Within PET-MAD-S 1.6 (machine-learned potential), a neutral Si interstitial in GeSi4 (Cm) (30-atom cell, Si-rich) is found to have a formation energy E_f of 3.97 eV.